Simulation summary

cubic CoSi2 (Fm-3m, no. 225), one extra Sn atom, in a Si site, the original Si pushed off it
functional: GGA-PBEsol
remark: not checked against measurements; a lower pair with a displaced host atom isn't counted
E_f − E_f,min for Sn sites, Co-rich limit bounded by zero native defect formation energy: 1.55 eV
E_f − E_f,min for Sn sites, Si-rich limit bounded by zero native defect formation energy: 1.12 eV
defect formation energy relative to the lowest-energy Sn site, with chemical potentials halfway between their extremes: 1.34 eV